Computed values

compound, symmetry, theory, theoretical band gap [eV]
Hf7Co2As2, "Imm2, #44", DFT-r2SCAN, 0.0